According to optB88-vdW//r2SCAN+rVV10, the reaction Ru(tmm)(CO)3 → Ru(tmm)(CO)2* + CO (Ru(tmm)(CO)3 = tricarbonyl(trimethylenemethane)ruthenium) at a full inhibitor layer of butanoic acid (bound by nPrCOOH + NH2* → C4H7O2* + NH3; 4.3 per nm²), less one molecule per cell, on amorphous Si3N4 with 4.3 NH2 and 4.3 NH per nm² (1.16 nm² cell) (remark: not checked against measurements; its edge-sharing tetrahedra may be unusually reactive; one patch of a glass that a learned potential made; the slab has a lower form) has an E$_{TS}$ − E(separated reactants) of 1.34 eV, a surface reaction barrier starting from the adsorbed state of 2.11 eV, a TS energy on the inhibited surface relative to that on the uninhibited surface, each at its best site of 0.63 eV, a reaction energy from the separated reactants to the adsorbed products of 0.69 eV and an overall reaction energy, separated reactants to separated products of 0.81 eV.
According to optB88-vdW//r2SCAN+rVV10, the reaction TaCl5 → TaCl4* + Cl* at a full inhibitor layer of aniline (bound by aniline → C6H6N* + ½ H2; 2.0 per nm²) on W (110), bare (simulation cell cross-section 1.48 nm²) (remark: not checked against measurements; the inhibitors move aside, over an unknown barrier) has an E$_{TS}$ − E(separated reactants) of -2.26 eV, a surface reaction barrier starting from the adsorbed state of 0.23 eV and a reaction energy from the separated reactants to the adsorbed products of -3.37 eV.